Relaxed structures from a DFT study of these cases:
- MoCl5 adsorbed on a full inhibitor layer of trimethoxy(propyl)silane (bound by Si(nPr)(OMe)3 → SiC6H15O3* + ½ H2; 1.4 per nm²) on bare Co(0001)
- the reaction MoCl5 → MoCl4* + Cl* at a full inhibitor layer of trimethoxy(propyl)silane (bound by Si(nPr)(OMe)3 → SiC6H15O3* + ½ H2; 1.4 per nm²) on bare Co(0001)
- the reaction [C3H9O3Si]* + MoCl5 → Cl* + [C3H9O3Si]MoCl4* at a full inhibitor layer of trimethoxy(propyl)silane (bound by Si(nPr)(OMe)3 → SiC6H15O3* + ½ H2; 1.4 per nm²) on bare Co(0001)
- MoCl5 adsorbed on a full inhibitor layer of trimethoxy(propyl)silane (bound by Si(nPr)(OMe)3 → SiC6H15O3* + ½ H2; 1.4 per nm²), less one molecule per cell, on bare Co(0001)
- the reaction MoCl5 → MoCl4* + Cl* at a full inhibitor layer of trimethoxy(propyl)silane (bound by Si(nPr)(OMe)3 → SiC6H15O3* + ½ H2; 1.4 per nm²), less one molecule per cell, on bare Co(0001)
- the reaction [C3H9O3Si]* + MoCl5 → Cl* + [C3H9O3Si]MoCl4* at a full inhibitor layer of trimethoxy(propyl)silane (bound by Si(nPr)(OMe)3 → SiC6H15O3* + ½ H2; 1.4 per nm²), less one molecule per cell, on bare Co(0001)

They can include metastable forms and reference structures, such as a clean host or a free molecule. Learned potentials proposed many of the starting structures, and made any amorphous part.

A slab (C12Cl5Co112H30MoO6Si2, net moment 201.4 μB), relaxed in r2SCAN+rVV10 with the first 56 atoms held:
168
Lattice="13.0347 0 0 -6.5174 11.2884 0 0 0 25" pbc="T T F"
Co 3.724 0.537 6
Co 10.242 0.537 6
Co -0.466 1.344 6
Co 6.052 1.344 6
Co 1.862 2.15 6
Co 8.38 2.15 6
Co 4.19 2.957 6
Co 10.707 2.957 6
Co 0 3.763 6
Co 6.517 3.763 6
Co 2.328 4.569 6
Co 8.845 4.569 6
Co -1.862 5.375 6
Co 4.655 5.375 6
Co 0.465 6.182 6
Co 6.983 6.182 6
Co -3.724 6.988 6
Co 2.793 6.988 6
Co -1.397 7.794 6
Co 5.121 7.794 6
Co 0.931 8.601 6
Co 7.448 8.601 6
Co -3.259 9.407 6
Co 3.259 9.407 6
Co -0.931 10.213 6
Co 5.586 10.213 6
Co -5.121 11.02 6
Co 1.397 11.02 6
Co 5.121 0.269 8.001
Co 11.638 0.269 8.001
Co 0.931 1.075 8.001
Co 7.448 1.075 8.001
Co 3.259 1.881 8.001
Co 9.776 1.881 8.001
Co -0.931 2.688 8.001
Co 5.586 2.688 8.001
Co 1.397 3.494 8.001
Co 7.914 3.494 8.001
Co 3.724 4.3 8.001
Co 10.242 4.3 8.001
Co -0.465 5.107 8.001
Co 6.052 5.107 8.001
Co 1.862 5.913 8.001
Co 8.38 5.913 8.001
Co -2.328 6.719 8.001
Co 4.19 6.719 8.001
Co 0 7.526 8.001
Co 6.517 7.526 8.001
Co -4.19 8.332 8.001
Co 2.328 8.332 8.001
Co -1.862 9.138 8.001
Co 4.655 9.138 8.001
Co 0.466 9.945 8.001
Co 6.983 9.945 8.001
Co -3.724 10.751 8.001
Co 2.793 10.751 8.001
Co 6.056 1.35 10.03
Co 4.196 2.966 10.046
Co 6.545 3.779 10.042
Co 0.474 6.168 9.994
Co -1.406 7.809 10.049
Co 0.95 8.602 10.042
Co 7.444 8.58 10.028
Co 1.411 11.032 10.017
Co -5.094 11.055 9.999
Co 3.744 0.549 10.077
Co 10.255 0.57 10.067
Co -0.45 1.347 10.069
Co 1.871 2.165 10.096
Co 8.4 2.176 10.081
Co 10.718 2.974 10.117
Co 0.02 3.75 10.076
Co 2.332 4.565 10.065
Co 8.865 4.557 10.116
Co -1.866 5.379 10.108
Co 4.644 5.389 10.051
Co 6.996 6.205 10.065
Co -3.695 6.991 10.055
Co 2.806 7.008 10.068
Co 5.145 7.806 10.115
Co -3.262 9.429 10.061
Co 3.264 9.392 10.087
Co -0.926 10.226 10.05
Co 5.569 10.213 10.054
Co 7.426 1.062 11.924
Co 5.594 2.67 11.935
Co 6.039 5.143 11.923
Co -0.005 7.5 11.889
Co -4.2 8.359 11.933
Co 0.488 9.95 11.91
Co 7.052 9.966 11.877
Co 2.786 10.754 11.935
Co 5.13 0.292 12.027
Co 11.658 0.281 11.991
Co 0.955 1.062 12.018
Co 3.261 1.902 12.046
Co 3.756 4.299 11.999
Co -0.419 5.082 11.963
Co 1.829 5.915 11.957
Co 8.405 5.946 11.964
Co 4.171 6.724 12.004
Co -1.838 9.171 11.991
Co -3.704 10.757 12.05
Co 9.75 1.857 12.053
Co -0.912 2.735 12.051
Co 1.465 3.508 12.133
Co 7.83 3.505 12.055
Co -2.306 6.753 12.097
Co 6.529 7.546 12.116
Co 2.281 8.314 12.069
Co 4.626 9.178 12.065
Co 10.275 4.307 12.238
C 2.955 3.209 13.445
C -3.235 5.695 13.495
H 3.589 4.136 13.718
H -1.602 7.143 13.736
H 8.771 5.84 13.907
Cl -2.182 10.498 13.901
Cl -0.353 1.154 14.031
Si 1.947 6.485 14.112
Mo 6.583 9.919 14.092
O 9.654 1.728 14.196
Si 9.566 3.419 14.155
O 7.899 3.623 14.181
O 1.824 8.156 14.335
C -2.257 6.427 14.377
Cl 4.285 9.615 14.385
H 0.626 9.822 14.421
Cl 6.787 7.535 14.473
H 7.699 1.101 14.59
H 2.325 1.563 14.689
H 6.152 4.545 14.724
H -1.487 5.746 14.738
C 2.698 2.583 14.8
O 3.441 6.146 14.763
C 8.708 1.032 15.017
H -0.134 8.341 15.033
C 0.804 8.898 14.982
O 0.782 5.82 15.089
H -3.557 8.012 15.094
H 2.496 11.279 15.068
H 4.75 2.056 15.214
C 7.061 4.167 15.198
H 1.883 3.15 15.277
C -2.863 7.269 15.485
C 3.927 2.587 15.701
H -0.927 3.707 15.691
O 10.026 3.845 15.678
H 7.567 4.983 15.718
Cl -4.942 10.378 15.797
H 6.798 3.385 15.914
H 4.255 3.607 15.913
H 8.705 1.468 16.02
H -2.092 7.8 16.046
H 1.124 9.163 15.996
C 3.849 6.524 16.074
H 4.938 6.499 16.11
H -3.407 6.622 16.178
C -1.8 3.412 16.285
H 3.526 7.542 16.313
H 11.251 2.325 16.4
C 0.679 5.979 16.497
H 3.708 2.085 16.646
H 3.448 5.83 16.817
H -0.378 6.062 16.763
H 1.195 6.873 16.857
H 1.098 5.106 17.008
H -1.736 3.878 17.27

A slab (C12Cl5Co112H30MoO6Si2, net moment 197.4 μB), relaxed in r2SCAN+rVV10 with the first 56 atoms held:
168
Lattice="13.0347 0 0 -6.5174 11.2884 0 0 0 25" pbc="T T F"
Co 3.724 0.537 6
Co 10.242 0.537 6
Co -0.466 1.344 6
Co 6.052 1.344 6
Co 1.862 2.15 6
Co 8.38 2.15 6
Co 4.19 2.957 6
Co 10.707 2.957 6
Co 0 3.763 6
Co 6.517 3.763 6
Co 2.328 4.569 6
Co 8.845 4.569 6
Co -1.862 5.375 6
Co 4.655 5.375 6
Co 0.465 6.182 6
Co 6.983 6.182 6
Co -3.724 6.988 6
Co 2.793 6.988 6
Co -1.397 7.794 6
Co 5.121 7.794 6
Co 0.931 8.601 6
Co 7.448 8.601 6
Co -3.259 9.407 6
Co 3.259 9.407 6
Co -0.931 10.213 6
Co 5.586 10.213 6
Co -5.121 11.02 6
Co 1.397 11.02 6
Co 5.121 0.269 8.001
Co 11.638 0.269 8.001
Co 0.931 1.075 8.001
Co 7.448 1.075 8.001
Co 3.259 1.881 8.001
Co 9.776 1.881 8.001
Co -0.931 2.688 8.001
Co 5.586 2.688 8.001
Co 1.397 3.494 8.001
Co 7.914 3.494 8.001
Co 3.724 4.3 8.001
Co 10.242 4.3 8.001
Co -0.465 5.107 8.001
Co 6.052 5.107 8.001
Co 1.862 5.913 8.001
Co 8.38 5.913 8.001
Co -2.328 6.719 8.001
Co 4.19 6.719 8.001
Co 0 7.526 8.001
Co 6.517 7.526 8.001
Co -4.19 8.332 8.001
Co 2.328 8.332 8.001
Co -1.862 9.138 8.001
Co 4.655 9.138 8.001
Co 0.466 9.945 8.001
Co 6.983 9.945 8.001
Co -3.724 10.751 8.001
Co 2.793 10.751 8.001
Co 10.27 0.548 10.031
Co 8.373 2.15 10.021
Co 0 3.755 10.046
Co 6.519 3.758 10.037
Co 4.649 5.393 10.042
Co 6.989 6.194 9.989
Co 7.447 8.616 10.028
Co -3.236 9.409 10.027
Co -5.124 11.017 10.023
Co 3.738 0.542 10.06
Co 6.054 1.346 10.067
Co -0.476 1.355 10.079
Co 1.878 2.166 10.051
Co 4.195 2.961 10.065
Co 10.707 3.009 10.078
Co 2.308 4.58 10.061
Co 8.858 4.567 10.085
Co -1.877 5.392 10.082
Co 0.475 6.186 10.05
Co -3.702 6.989 10.068
Co 2.8 6.997 10.112
Co -1.378 7.789 10.076
Co 5.109 7.802 10.063
Co 0.953 8.605 10.122
Co 3.257 9.385 10.083
Co -0.912 10.214 10.093
Co 5.577 10.225 10.08
Co 1.393 10.995 10.063
Co 0.966 1.067 11.913
Co 7.478 1.076 11.939
Co 9.746 1.875 11.917
Co 3.714 4.303 11.936
Co -0.485 5.093 11.914
Co 6.08 5.069 11.931
Co 6.54 7.521 11.927
Co -4.196 8.361 11.925
Co -3.73 10.73 11.926
Co 5.11 0.295 12.023
Co 3.263 1.852 12.02
Co -0.968 2.664 12.025
Co 5.6 2.705 12.015
Co 7.933 3.463 11.979
Co 8.356 5.914 12.011
Co 4.244 6.7 12.018
Co 0.034 7.506 12.025
Co 4.655 9.125 12.023
Co -1.873 9.162 11.994
Co 7.028 9.942 11.984
Co 2.82 10.781 11.969
Co 11.628 0.29 12.097
Co 1.366 3.446 12.064
Co 1.842 5.934 12.1
Co -2.373 6.71 12.148
Co 0.484 9.981 12.13
Co 2.335 8.315 12.217
Co 10.23 4.372 12.26
H 6.993 6.151 12.953
C 2.324 4.532 13.371
C 9.558 5.728 13.386
H 3.376 4.465 13.769
Cl 4.637 1.732 13.913
Cl -1.307 7.859 13.875
Cl 5.805 9.968 13.919
H 0.728 3.23 13.973
O 11.531 1.984 14.102
Mo 2.418 10.248 14.107
Si 10.465 3.327 14.197
O 4.368 6.654 14.171
Si 2.898 7.454 14.254
C 1.38 4.021 14.434
H -3.919 8.299 14.488
Cl 0.167 10.61 14.505
O 8.937 2.832 14.555
H 5.432 4.952 14.612
H 7.559 7.479 14.591
H 0.295 1.187 14.713
H 0.66 4.8 14.692
C 9.279 6.145 14.803
C 8.574 7.488 14.988
C 5.048 5.842 15.122
C -0.627 1.561 15.162
H 7.284 3.793 15.306
H 8.678 5.363 15.281
H -2.808 6.169 15.345
O 3.347 8.771 15.272
O 2.066 6.586 15.38
H 7.318 2.031 15.504
H 2.581 2.526 15.455
C 7.925 2.936 15.537
O -1.887 4.131 15.469
H 5.886 6.399 15.548
H 11.924 0.768 15.728
C 2.049 3.451 15.677
H -0.402 2.402 15.809
H 4.367 5.533 15.916
Cl 9.459 0.251 16.043
H 2.763 4.175 16.07
H 0.137 6.503 16.089
H 8.526 7.739 16.052
H 0.847 8.126 16.105
C 1.061 7.063 16.256
H 8.338 3.043 16.541
H 1.319 3.253 16.463
H 4.978 9.072 16.499
C 3.965 8.672 16.563
C -2.148 3.919 16.844
H 3.989 7.622 16.85
H 10.574 2.891 17.054
H 10.107 4.604 17.195
H 1.388 6.911 17.29
H 3.387 9.248 17.281
H -1.232 4.125 17.405

A slab (C12Cl5Co112H30MoO6Si2, net moment 200.2 μB), relaxed in r2SCAN+rVV10 with the first 56 atoms held:
168
Lattice="13.0347 0 0 -6.5174 11.2884 0 0 0 25" pbc="T T F"
Co 3.724 0.537 6
Co 10.242 0.537 6
Co -0.466 1.344 6
Co 6.052 1.344 6
Co 1.862 2.15 6
Co 8.38 2.15 6
Co 4.19 2.957 6
Co 10.707 2.957 6
Co 0 3.763 6
Co 6.517 3.763 6
Co 2.328 4.569 6
Co 8.845 4.569 6
Co -1.862 5.375 6
Co 4.655 5.375 6
Co 0.465 6.182 6
Co 6.983 6.182 6
Co -3.724 6.988 6
Co 2.793 6.988 6
Co -1.397 7.794 6
Co 5.121 7.794 6
Co 0.931 8.601 6
Co 7.448 8.601 6
Co -3.259 9.407 6
Co 3.259 9.407 6
Co -0.931 10.213 6
Co 5.586 10.213 6
Co -5.121 11.02 6
Co 1.397 11.02 6
Co 5.121 0.269 8.001
Co 11.638 0.269 8.001
Co 0.931 1.075 8.001
Co 7.448 1.075 8.001
Co 3.259 1.881 8.001
Co 9.776 1.881 8.001
Co -0.931 2.688 8.001
Co 5.586 2.688 8.001
Co 1.397 3.494 8.001
Co 7.914 3.494 8.001
Co 3.724 4.3 8.001
Co 10.242 4.3 8.001
Co -0.465 5.107 8.001
Co 6.052 5.107 8.001
Co 1.862 5.913 8.001
Co 8.38 5.913 8.001
Co -2.328 6.719 8.001
Co 4.19 6.719 8.001
Co 0 7.526 8.001
Co 6.517 7.526 8.001
Co -4.19 8.332 8.001
Co 2.328 8.332 8.001
Co -1.862 9.138 8.001
Co 4.655 9.138 8.001
Co 0.466 9.945 8.001
Co 6.983 9.945 8.001
Co -3.724 10.751 8.001
Co 2.793 10.751 8.001
Co 10.263 0.56 10.028
Co 8.385 2.147 10.035
Co 6.518 3.759 10.026
Co 4.648 5.396 10.034
Co 6.99 6.196 9.983
Co 7.444 8.62 10.026
Co -3.236 9.408 10.027
Co -5.123 11.019 10.022
Co 3.74 0.542 10.058
Co 6.06 1.344 10.065
Co -0.475 1.365 10.082
Co 1.88 2.164 10.057
Co 4.198 2.957 10.058
Co 10.715 3.008 10.114
Co 0.002 3.754 10.059
Co 2.309 4.576 10.06
Co 8.862 4.566 10.08
Co -1.883 5.383 10.098
Co 0.467 6.18 10.054
Co -3.703 6.991 10.068
Co 2.796 6.995 10.102
Co -1.378 7.784 10.082
Co 5.108 7.807 10.06
Co 0.953 8.605 10.118
Co 3.253 9.389 10.082
Co -0.914 10.209 10.092
Co 5.572 10.231 10.086
Co 1.391 10.996 10.059
Co 0.966 1.066 11.915
Co 3.73 4.299 11.926
Co -0.495 5.082 11.933
Co 6.074 5.075 11.918
Co 6.537 7.525 11.92
Co -4.197 8.362 11.928
Co -3.725 10.732 11.924
Co 2.823 10.798 11.947
Co 5.12 0.292 12.014
Co 7.488 1.081 11.954
Co 3.271 1.85 12.022
Co 9.761 1.891 11.975
Co 5.603 2.7 11.999
Co 7.916 3.472 11.961
Co 8.349 5.918 12
Co 4.242 6.703 12.007
Co 0.045 7.499 12.028
Co 4.653 9.122 12.038
Co -1.869 9.154 11.996
Co 7.031 9.941 11.981
Co 11.635 0.277 12.054
Co -0.962 2.661 12.071
Co 1.377 3.445 12.075
Co 1.848 5.921 12.083
Co -2.378 6.701 12.146
Co 0.483 9.984 12.11
Co 2.35 8.318 12.21
Co 10.189 4.359 12.329
H 6.988 6.159 12.941
C 2.377 4.538 13.354
C 9.523 5.761 13.4
H 3.447 4.499 13.726
Cl 4.675 1.714 13.901
Cl -1.301 7.837 13.863
Cl 5.794 10.05 13.904
H 0.802 3.242 14.003
O 4.35 6.673 14.141
Mo 2.43 10.196 14.084
O 11.622 2.147 14.173
Si 10.65 3.537 14.334
H 7.656 3.731 14.253
Si 2.916 7.53 14.272
C 1.478 4.025 14.444
H -3.878 8.379 14.426
H 7.567 7.619 14.523
Cl 0.178 10.563 14.467
H 7.806 2.01 14.702
H 0.771 4.803 14.727
H 5.535 5.086 14.684
H 0.315 1.208 14.793
C 9.226 6.225 14.798
C 8.577 7.601 14.935
C 8.012 3.03 15.031
C 5.093 5.979 15.138
C -0.591 1.63 15.233
O 9.37 3.224 15.317
O -1.445 4.461 15.347
H 8.589 5.482 15.287
O 3.437 8.813 15.293
H 2.681 2.507 15.437
H -2.869 6.229 15.354
O 2.081 6.652 15.384
H 5.891 6.618 15.521
C 2.183 3.448 15.664
H 11.892 0.857 15.762
Cl 9.413 0.299 15.93
H -0.319 2.431 15.915
H 7.433 3.22 15.941
H 2.931 4.156 16.023
H 4.436 5.676 15.954
H 0.116 6.644 15.994
H -4.515 7.882 15.99
H 0.916 8.216 16.146
C 1.06 7.135 16.24
H 1.477 3.278 16.478
C 3.925 8.771 16.64
H 4.902 9.254 16.67
C -1.57 4.47 16.76
H 4.006 7.727 16.941
H -1.968 3.529 17.148
H -2.24 5.274 17.085
H -0.581 4.648 17.19
H 1.329 6.902 17.275
H 3.237 9.302 17.294

A slab (C6Cl5Co112H15MoO3Si, net moment 201.4 μB), relaxed in r2SCAN+rVV10 with the first 56 atoms held:
143
Lattice="13.0347 0 0 -6.5174 11.2884 0 0 0 25" pbc="T T F"
Co 3.724 0.537 6
Co 10.242 0.537 6
Co -0.466 1.344 6
Co 6.052 1.344 6
Co 1.862 2.15 6
Co 8.38 2.15 6
Co 4.19 2.957 6
Co 10.707 2.957 6
Co 0 3.763 6
Co 6.517 3.763 6
Co 2.328 4.569 6
Co 8.845 4.569 6
Co -1.862 5.375 6
Co 4.655 5.375 6
Co 0.465 6.182 6
Co 6.983 6.182 6
Co -3.724 6.988 6
Co 2.793 6.988 6
Co -1.397 7.794 6
Co 5.121 7.794 6
Co 0.931 8.601 6
Co 7.448 8.601 6
Co -3.259 9.407 6
Co 3.259 9.407 6
Co -0.931 10.213 6
Co 5.586 10.213 6
Co -5.121 11.02 6
Co 1.397 11.02 6
Co 5.121 0.269 8.001
Co 11.638 0.269 8.001
Co 0.931 1.075 8.001
Co 7.448 1.075 8.001
Co 3.259 1.881 8.001
Co 9.776 1.881 8.001
Co -0.931 2.688 8.001
Co 5.586 2.688 8.001
Co 1.397 3.494 8.001
Co 7.914 3.494 8.001
Co 3.724 4.3 8.001
Co 10.242 4.3 8.001
Co -0.465 5.107 8.001
Co 6.052 5.107 8.001
Co 1.862 5.913 8.001
Co 8.38 5.913 8.001
Co -2.328 6.719 8.001
Co 4.19 6.719 8.001
Co 0 7.526 8.001
Co 6.517 7.526 8.001
Co -4.19 8.332 8.001
Co 2.328 8.332 8.001
Co -1.862 9.138 8.001
Co 4.655 9.138 8.001
Co 0.466 9.945 8.001
Co 6.983 9.945 8.001
Co -3.724 10.751 8.001
Co 2.793 10.751 8.001
Co 10.251 0.544 10.039
Co -0.456 1.342 10.033
Co 6.055 1.347 10.048
Co 4.198 2.967 10.042
Co 10.712 2.964 10.041
Co 7.425 8.613 10.038
Co -3.228 9.432 10.046
Co 1.403 11.034 10.041
Co 3.723 0.542 10.062
Co 1.866 2.173 10.061
Co 8.387 2.161 10.055
Co 0.015 3.767 10.065
Co 6.526 3.768 10.051
Co 2.323 4.581 10.098
Co 8.844 4.576 10.076
Co -1.852 5.388 10.052
Co 4.654 5.392 10.077
Co 0.495 6.188 10.067
Co 7.004 6.202 10.08
Co -3.707 6.964 10.056
Co 2.798 6.991 10.146
Co -1.401 7.804 10.081
Co 5.115 7.777 10.084
Co 0.945 8.602 10.065
Co 3.257 9.405 10.055
Co -0.922 10.215 10.059
Co 5.602 10.219 10.061
Co -5.102 11.002 10.073
Co 0.936 1.033 11.941
Co -0.945 2.67 11.944
Co -0.471 5.103 11.942
Co -4.173 8.325 11.851
Co 4.647 9.172 11.935
Co 0.464 9.979 11.948
Co 2.804 10.806 11.947
Co 5.145 0.298 11.961
Co 11.649 0.286 11.964
Co 7.459 1.085 11.975
Co 3.265 1.853 11.951
Co 9.776 1.887 11.971
Co 5.586 2.686 11.963
Co 7.904 3.476 11.997
Co 3.729 4.256 11.994
Co 10.247 4.284 11.952
Co 6.061 5.095 11.953
Co 0.013 7.537 11.967
Co 6.532 7.555 12.025
Co 2.316 8.408 12.049
Co 1.375 3.446 12.105
Co 8.382 5.884 12.076
Co -2.272 6.711 12.061
Co 4.233 6.723 12.09
Co -1.855 9.181 12.052
Co 6.975 9.951 12.085
Co -3.71 10.762 12.085
Co 1.827 5.921 12.2
C 2.316 4.562 13.483
H 0.73 3.041 13.735
H 3.377 4.443 13.851
Mo -3.848 7.586 14.119
O 2.106 8.493 14.137
Cl 6.888 8.694 14.118
Cl -2.771 9.887 14.138
Si 2.374 6.817 14.177
Cl 8.218 5.341 14.322
Cl -1.643 6.529 14.305
O 4.053 6.771 14.266
C 1.428 3.725 14.371
H 2.477 10.418 14.735
H 2.913 2.214 14.809
H 3.895 9.333 14.813
H 0.691 4.355 14.873
H 5.214 5.149 14.852
C 2.818 9.411 14.983
C 2.166 2.815 15.337
C 4.84 6.094 15.258
H 5.689 6.725 15.516
O 1.808 6.359 15.639
H 1.481 2.132 15.841
H 2.595 9.194 16.03
H 2.675 3.416 16.093
H 4.23 5.903 16.141
H 0.488 7.923 16.062
C 0.944 7.05 16.534
Cl -3.992 7.876 16.471
H 0.148 6.373 16.847
H 1.512 7.364 17.413

A slab (C6Cl5Co112H15MoO3Si, net moment 202.6 μB), relaxed in r2SCAN+rVV10 with the first 56 atoms held:
143
Lattice="13.0347 0 0 -6.5174 11.2884 0 0 0 25" pbc="T T F"
Co 3.724 0.537 6
Co 10.242 0.537 6
Co -0.466 1.344 6
Co 6.052 1.344 6
Co 1.862 2.15 6
Co 8.38 2.15 6
Co 4.19 2.957 6
Co 10.707 2.957 6
Co 0 3.763 6
Co 6.517 3.763 6
Co 2.328 4.569 6
Co 8.845 4.569 6
Co -1.862 5.375 6
Co 4.655 5.375 6
Co 0.465 6.182 6
Co 6.983 6.182 6
Co -3.724 6.988 6
Co 2.793 6.988 6
Co -1.397 7.794 6
Co 5.121 7.794 6
Co 0.931 8.601 6
Co 7.448 8.601 6
Co -3.259 9.407 6
Co 3.259 9.407 6
Co -0.931 10.213 6
Co 5.586 10.213 6
Co -5.121 11.02 6
Co 1.397 11.02 6
Co 5.121 0.269 8.001
Co 11.638 0.269 8.001
Co 0.931 1.075 8.001
Co 7.448 1.075 8.001
Co 3.259 1.881 8.001
Co 9.776 1.881 8.001
Co -0.931 2.688 8.001
Co 5.586 2.688 8.001
Co 1.397 3.494 8.001
Co 7.914 3.494 8.001
Co 3.724 4.3 8.001
Co 10.242 4.3 8.001
Co -0.465 5.107 8.001
Co 6.052 5.107 8.001
Co 1.862 5.913 8.001
Co 8.38 5.913 8.001
Co -2.328 6.719 8.001
Co 4.19 6.719 8.001
Co 0 7.526 8.001
Co 6.517 7.526 8.001
Co -4.19 8.332 8.001
Co 2.328 8.332 8.001
Co -1.862 9.138 8.001
Co 4.655 9.138 8.001
Co 0.466 9.945 8.001
Co 6.983 9.945 8.001
Co -3.724 10.751 8.001
Co 2.793 10.751 8.001
Co 10.251 0.546 10.043
Co -0.458 1.346 10.032
Co 8.389 2.164 10.048
Co 4.207 2.97 10.037
Co 10.711 2.963 10.043
Co 6.528 3.773 10.043
Co -1.843 5.371 10.042
Co 7.423 8.625 10.04
Co 5.592 10.223 10.05
Co 1.405 11.033 10.036
Co 3.733 0.545 10.061
Co 6.055 1.344 10.053
Co 1.867 2.179 10.056
Co 0.018 3.773 10.068
Co 2.333 4.585 10.096
Co 8.847 4.591 10.084
Co 4.663 5.399 10.076
Co 0.504 6.188 10.098
Co 7.017 6.202 10.087
Co -3.712 6.983 10.063
Co 2.805 6.994 10.149
Co -1.377 7.814 10.063
Co 5.118 7.785 10.076
Co 0.949 8.593 10.068
Co -3.243 9.41 10.06
Co 3.253 9.403 10.056
Co -0.926 10.221 10.066
Co -5.103 11.017 10.057
Co 0.929 1.063 11.932
Co 3.267 1.875 11.936
Co -0.943 2.674 11.945
Co -4.22 8.33 11.916
Co 4.645 9.174 11.939
Co 0.479 9.969 11.929
Co 2.803 10.796 11.949
Co 5.137 0.28 12.017
Co 11.64 0.284 11.966
Co 7.457 1.081 11.968
Co 9.774 1.884 11.974
Co 5.6 2.677 11.955
Co 7.905 3.473 11.977
Co 3.754 4.252 11.988
Co 10.241 4.269 11.962
Co -0.48 5.11 11.974
Co 6.083 5.097 11.955
Co -2.277 6.721 11.968
Co 0.005 7.52 12.024
Co 6.523 7.537 11.996
Co -1.869 9.169 12.027
Co 6.974 9.996 12.03
Co -3.701 10.776 12.016
Co 1.377 3.468 12.098
Co 8.425 5.889 12.126
Co 4.253 6.727 12.093
Co 2.31 8.392 12.068
Co 1.88 5.902 12.196
C 2.375 4.544 13.51
H 0.688 3.118 13.72
H 3.436 4.415 13.871
Cl 7.52 8.798 14.014
Cl -1.044 6.581 14.136
O 2.239 8.404 14.144
Cl -2.315 10.208 14.115
Si 2.445 6.728 14.217
Mo -3.22 7.798 14.198
O 4.118 6.607 14.315
C 1.487 3.666 14.366
Cl 8.689 5.628 14.419
H 2.841 1.981 14.503
H 0.399 9.143 14.786
H 1.775 10.28 14.808
H 4.867 8.458 14.913
H 0.82 4.276 14.982
C 1.465 9.252 15.001
C 2.207 2.587 15.16
H 5.841 7.026 15.344
C 4.832 7.422 15.258
H 1.495 1.913 15.641
O 1.809 6.459 15.701
H 2.846 3.021 15.93
H 1.651 8.985 16.041
H 4.335 7.385 16.23
H 3.257 5.189 16.506
Cl -3.186 8.027 16.55
C 2.312 5.675 16.766
H 1.583 4.91 17.041
H 2.477 6.32 17.632

A slab (C6Cl5Co112H15MoO3Si, net moment 202.7 μB), relaxed in r2SCAN+rVV10 with the first 56 atoms held:
143
Lattice="13.0347 0 0 -6.5174 11.2884 0 0 0 25" pbc="T T F"
Co 3.724 0.537 6
Co 10.242 0.537 6
Co -0.466 1.344 6
Co 6.052 1.344 6
Co 1.862 2.15 6
Co 8.38 2.15 6
Co 4.19 2.957 6
Co 10.707 2.957 6
Co 0 3.763 6
Co 6.517 3.763 6
Co 2.328 4.569 6
Co 8.845 4.569 6
Co -1.862 5.375 6
Co 4.655 5.375 6
Co 0.465 6.182 6
Co 6.983 6.182 6
Co -3.724 6.988 6
Co 2.793 6.988 6
Co -1.397 7.794 6
Co 5.121 7.794 6
Co 0.931 8.601 6
Co 7.448 8.601 6
Co -3.259 9.407 6
Co 3.259 9.407 6
Co -0.931 10.213 6
Co 5.586 10.213 6
Co -5.121 11.02 6
Co 1.397 11.02 6
Co 5.121 0.269 8.001
Co 11.638 0.269 8.001
Co 0.931 1.075 8.001
Co 7.448 1.075 8.001
Co 3.259 1.881 8.001
Co 9.776 1.881 8.001
Co -0.931 2.688 8.001
Co 5.586 2.688 8.001
Co 1.397 3.494 8.001
Co 7.914 3.494 8.001
Co 3.724 4.3 8.001
Co 10.242 4.3 8.001
Co -0.465 5.107 8.001
Co 6.052 5.107 8.001
Co 1.862 5.913 8.001
Co 8.38 5.913 8.001
Co -2.328 6.719 8.001
Co 4.19 6.719 8.001
Co 0 7.526 8.001
Co 6.517 7.526 8.001
Co -4.19 8.332 8.001
Co 2.328 8.332 8.001
Co -1.862 9.138 8.001
Co 4.655 9.138 8.001
Co 0.466 9.945 8.001
Co 6.983 9.945 8.001
Co -3.724 10.751 8.001
Co 2.793 10.751 8.001
Co 10.253 0.545 10.033
Co -0.457 1.342 10.032
Co 6.06 1.354 10.041
Co 4.196 2.973 10.043
Co -3.72 6.984 10.046
Co 1.405 11.031 10.04
Co 3.732 0.546 10.052
Co 1.866 2.172 10.058
Co 8.38 2.159 10.053
Co 10.712 2.967 10.052
Co 0.012 3.766 10.062
Co 6.526 3.777 10.079
Co 8.865 4.545 10.064
Co 2.32 4.582 10.096
Co -1.859 5.389 10.06
Co 4.654 5.391 10.089
Co 0.493 6.187 10.055
Co 6.967 6.2 10.061
Co 2.795 6.992 10.138
Co -1.402 7.797 10.073
Co 5.115 7.78 10.095
Co 0.946 8.607 10.056
Co 7.45 8.607 10.075
Co -3.223 9.441 10.051
Co 3.264 9.406 10.056
Co -0.921 10.217 10.052
Co 5.609 10.217 10.064
Co -5.102 11.008 10.066
Co 0.929 1.043 11.939
Co -0.944 2.671 11.943
Co -0.46 5.111 11.935
Co 8.35 5.883 11.934
Co 0.01 7.525 11.946
Co -4.116 8.355 11.919
Co 4.65 9.172 11.949
Co 0.46 9.978 11.949
Co 2.803 10.813 11.945
Co 5.144 0.29 11.96
Co 11.638 0.296 11.959
Co 7.457 1.085 11.971
Co 3.262 1.846 11.951
Co 9.768 1.897 11.966
Co 5.569 2.669 11.959
Co 7.907 3.479 12.038
Co 3.728 4.26 11.999
Co 10.272 4.294 12.014
Co 6.058 5.093 12.03
Co -2.326 6.688 12.047
Co 6.543 7.57 12.04
Co 2.316 8.416 12.033
Co -1.81 9.147 12.037
Co -3.723 10.781 12.044
Co 1.375 3.441 12.099
Co 4.213 6.718 12.088
Co 6.965 9.952 12.071
Co 1.818 5.925 12.204
C 2.309 4.554 13.465
H 0.738 3.033 13.744
H 3.373 4.473 13.841
Cl -3.155 9.344 14.044
Cl 7.428 4.91 14.057
O 2.006 8.54 14.098
Cl -2.361 5.796 14.231
Si 2.284 6.868 14.171
Mo 8.584 7.172 14.173
Cl 6.561 8.686 14.158
C 1.431 3.727 14.371
O 3.941 6.786 14.379
H 2.298 10.465 14.739
H 2.925 2.232 14.829
H 0.693 4.36 14.868
H 3.703 9.384 14.972
C 2.614 9.459 15.021
C 2.176 2.835 15.35
H 4.762 5.137 15.35
C 4.608 6.208 15.51
H -0.035 7.7 15.524
O 1.646 6.452 15.62
H 5.577 6.69 15.625
H 1.494 2.157 15.864
H 2.271 9.234 16.032
H 2.681 3.45 16.097
C 0.43 6.953 16.174
H -0.274 6.132 16.314
H 4.009 6.36 16.407
Cl 8.516 7.174 16.536
H 0.644 7.405 17.144
